KNa₂LiRh₂O₆ (C2/m, no. 12) was studied in r²SCAN, where its conduction-band density-of-states effective mass equals 4.7 mₑ, its effective conduction band density of states (300 K) equals 2.5e+20 cm^-3, its E(next same-spin CB) − E(lowest CB) equals 0.00 eV, its hole eff. mass equals 2.9 mₑ, its hole DOS mass mdh equals 2.7 mₑ and its valence band effective density of states Nv at 300 K equals 1.1e+20 cm^-3.

KGdZnS3 (Cmcm) was studied in r2SCAN+rVV10, where its conduction-band density-of-states effective mass equals 1.3 mₑ, its effective conduction band density of states (300 K) equals 3.7e+19 cm^-3, its E(next same-spin CB) − E(lowest CB) equals 0.05 eV, its hole eff. mass equals 1.1 mₑ, its hole DOS mass mdh equals 2.0 mₑ and its valence band effective density of states Nv at 300 K equals 6.9e+19 cm^-3.

Within r²SCAN, Rb₂Zn(H₂P₂O₇)₂·2H₂O (P-1, no. 2) is found to have a conduction-band density-of-states effective mass of 0.51 mₑ, an effective conduction band density of states (300 K) of 9e+18 cm^-3, a CB1–CB2 separation of 2.18 eV, a hole eff. mass of 13 mₑ, a hole DOS mass mdh of 9.5 mₑ and a valence band effective density of states Nv at 300 K of 7.4e+20 cm^-3.

Sr₂YPaP₄ (P2/m, no. 10) was studied in r2SCAN+rVV10, where its conduction-band density-of-states effective mass equals 0.51 mₑ, its effective conduction band density of states (300 K) equals 9.2e+18 cm^-3, its CB1–CB2 separation equals 0.04 eV, its hole eff. mass equals 0.51 mₑ, its hole DOS mass mdh equals 0.71 mₑ and its valence band effective density of states Nv at 300 K equals 1.5e+19 cm^-3.

Within r²SCAN, LiCaGdSe3 (C2/m) is found to have a conduction-band density-of-states effective mass of 0.50 mₑ, an effective conduction band density of states (300 K) of 8.7e+18 cm^-3, an E(next same-spin CB) − E(lowest CB) of 0.70 eV, a hole eff. mass of 0.77 mₑ, a hole DOS mass mdh of 1.5 mₑ and a valence band effective density of states Nv at 300 K of 4.6e+19 cm^-3.

NaPbVF₆ (P-31c, no. 163) was studied in r2SCAN+U, where its conduction-band density-of-states effective mass equals 23 mₑ, its effective conduction band density of states (300 K) equals 2.7e+21 cm^-3, its E(next same-spin CB) − E(lowest CB) equals 0.00 eV, its spin splitting between the conduction band edges equals 1.20 eV, its hole eff. mass equals 5.3 mₑ and its hole DOS mass mdh equals 4.2 mₑ.

Within r2SCAN+U, CoGaAlO4 (P41) is found to have a conduction-band density-of-states effective mass of 0.35 mₑ, an effective conduction band density of states (300 K) of 5.2e+18 cm^-3, an E(next same-spin CB) − E(lowest CB) of 0.22 eV, a hole eff. mass of 32 mₑ, a hole DOS mass mdh of 21 mₑ and a valence band effective density of states Nv at 300 K of 2.4e+21 cm^-3.

FrK₄Cl₅ (Immm, no. 71) was studied in r2SCAN+rVV10, where its conduction-band density-of-states effective mass equals 0.44 mₑ, its effective conduction band density of states (300 K) equals 7.3e+18 cm^-3, its CB1–CB2 separation equals 0.97 eV, its hole eff. mass equals 1.0 mₑ, its hole DOS mass mdh equals 5.3 mₑ and its valence band effective density of states Nv at 300 K equals 3.1e+20 cm^-3.

Li₂TaNbO₄ (P-6m2, no. 187) was studied in r²SCAN, where its conduction-band density-of-states effective mass equals 6.3 mₑ, its effective conduction band density of states (300 K) equals 4e+20 cm^-3, its CB1–CB2 separation equals 0.00 eV, its hole eff. mass equals 0.86 mₑ, its hole DOS mass mdh equals 0.93 mₑ and its valence band effective density of states Nv at 300 K equals 2.3e+19 cm^-3.

Fr2NiSe2 (Immm) was studied in r2SCAN+rVV10, where its conduction-band density-of-states effective mass equals 4.6 mₑ, its effective conduction band density of states (300 K) equals 2.5e+20 cm^-3, its CB1–CB2 separation equals 1.53 eV, its hole eff. mass equals 1.6 mₑ, its hole DOS mass mdh equals 1.5 mₑ and its valence band effective density of states Nv at 300 K equals 4.7e+19 cm^-3.

Within r2SCAN+U, Sr₂Ni(SeO₃)₃ (P-1, no. 2) is found to have a conduction-band density-of-states effective mass of 4.9 mₑ, an effective conduction band density of states (300 K) of 2.7e+20 cm^-3, an E(next same-spin CB) − E(lowest CB) of 0.02 eV, a hole eff. mass of 16 mₑ, a hole DOS mass mdh of 7.8 mₑ and a valence band effective density of states Nv at 300 K of 5.4e+20 cm^-3.

K₄GeO₄ (P2₁/c, no. 14) was studied in r²SCAN, where its conduction-band density-of-states effective mass equals 0.45 mₑ, its effective conduction band density of states (300 K) equals 7.6e+18 cm^-3, its CB1–CB2 separation equals 1.61 eV, its hole eff. mass equals 22 mₑ, its hole DOS mass mdh equals 18 mₑ and its valence band effective density of states Nv at 300 K equals 1.9e+21 cm^-3.

Within r²SCAN, LiZnP₃O₉ (P2₁2₁2₁, no. 19) is found to have a conduction-band density-of-states effective mass of 0.52 mₑ, an effective conduction band density of states (300 K) of 9.4e+18 cm^-3, a CB1–CB2 separation of 1.36 eV, a hole eff. mass of 12 mₑ, a hole DOS mass mdh of 14 mₑ and a valence band effective density of states Nv at 300 K of 1.3e+21 cm^-3.

PbCu₄(SeO₃)₄Br₂ (C2/c, no. 15) was studied in r²SCAN, where its conduction-band density-of-states effective mass equals 5.9 mₑ, its effective conduction band density of states (300 K) equals 3.6e+20 cm^-3, its E(next same-spin CB) − E(lowest CB) equals 0.00 eV, its hole eff. mass equals 25 mₑ, its hole DOS mass mdh equals 11 mₑ and its valence band effective density of states Nv at 300 K equals 8.8e+20 cm^-3.

Within r2SCAN+rVV10, Tl₃Sc₂PuTe₆ (C2/m, no. 12) is found to have a conduction-band density-of-states effective mass of 14 mₑ, an effective conduction band density of states (300 K) of 1.3e+21 cm^-3, an E(next same-spin CB) − E(lowest CB) of 0.00 eV, a hole eff. mass of 0.47 mₑ, a hole DOS mass mdh of 0.52 mₑ and a valence band effective density of states Nv at 300 K of 9.5e+18 cm^-3.

Within r²SCAN, BaSrCl₂F₂ (P4mm, no. 99) is found to have a conduction-band density-of-states effective mass of 0.63 mₑ, an effective conduction band density of states (300 K) of 1.3e+19 cm^-3, a CB1–CB2 separation of 0.77 eV, a hole eff. mass of 3.8 mₑ, a hole DOS mass mdh of 3.9 mₑ and a valence band effective density of states Nv at 300 K of 2e+20 cm^-3.

Sm₂MnTiO₆ (P2₁/c, no. 14) was studied in r2SCAN+U, where its conduction-band density-of-states effective mass equals 2.4 mₑ, its effective conduction band density of states (300 K) equals 9.1e+19 cm^-3, its E(next same-spin CB) − E(lowest CB) equals 0.08 eV, its hole eff. mass equals 3.5 mₑ, its hole DOS mass mdh equals 9.0 mₑ and its valence band effective density of states Nv at 300 K equals 6.8e+20 cm^-3.

Within r2SCAN+U+rVV10, In2GaTiBr6 (P-1) is found to have a conduction-band density-of-states effective mass of 1.9 mₑ, an effective conduction band density of states (300 K) of 6.8e+19 cm^-3, an E(next same-spin CB) − E(lowest CB) of 0.04 eV, a spin splitting between the conduction band edges of 0.66 eV, a hole eff. mass of 1.6 mₑ and a hole DOS mass mdh of 1.5 mₑ.

C₁₂H₁₂CdCl₂N₄ (P-1, no. 2) was studied in r2SCAN+rVV10, where its conduction-band density-of-states effective mass equals 3.4 mₑ, its effective conduction band density of states (300 K) equals 1.6e+20 cm^-3, its CB1–CB2 separation equals 0.36 eV, its hole eff. mass equals 6.3 mₑ, its hole DOS mass mdh equals 8.0 mₑ and its valence band effective density of states Nv at 300 K equals 5.7e+20 cm^-3.

CsAuPSeS₂ (C2/m, no. 12) was studied in r2SCAN+rVV10, where its conduction-band density-of-states effective mass equals 0.64 mₑ, its effective conduction band density of states (300 K) equals 1.3e+19 cm^-3, its CB1–CB2 separation equals 0.45 eV, its hole eff. mass equals 1.2 mₑ, its hole DOS mass mdh equals 1.3 mₑ and its valence band effective density of states Nv at 300 K equals 3.5e+19 cm^-3.

Within r²SCAN, YZnB₅O₁₀ (P2₁/c, no. 14) is found to have a conduction-band density-of-states effective mass of 0.72 mₑ, an effective conduction band density of states (300 K) of 1.5e+19 cm^-3, a CB1–CB2 separation of 0.72 eV, a hole eff. mass of 9.2 mₑ, a hole DOS mass mdh of 15 mₑ and a valence band effective density of states Nv at 300 K of 1.4e+21 cm^-3.

Ba₃AlS₄Br (Pnma, no. 62) was studied in r2SCAN+rVV10, where its conduction-band density-of-states effective mass equals 0.76 mₑ, its effective conduction band density of states (300 K) equals 1.7e+19 cm^-3, its CB1–CB2 separation equals 0.18 eV, its hole eff. mass equals 1.6 mₑ, its hole DOS mass mdh equals 3.4 mₑ and its valence band effective density of states Nv at 300 K equals 1.6e+20 cm^-3.

Li₅SbO₄ (P2₁/m, no. 11) was studied in r²SCAN, where its conduction-band density-of-states effective mass equals 1.2 mₑ, its effective conduction band density of states (300 K) equals 3.3e+19 cm^-3, its CB1–CB2 separation equals 0.60 eV, its hole eff. mass equals 2.3 mₑ, its hole DOS mass mdh equals 3.7 mₑ and its valence band effective density of states Nv at 300 K equals 1.8e+20 cm^-3.

FrAlF4·2H2O (C2/c) was studied in r²SCAN, where its conduction-band density-of-states effective mass equals 0.46 mₑ, its effective conduction band density of states (300 K) equals 8e+18 cm^-3, its CB1–CB2 separation equals 1.97 eV, its hole eff. mass equals 12 mₑ, its hole DOS mass mdh equals 8.5 mₑ and its valence band effective density of states Nv at 300 K equals 6.3e+20 cm^-3.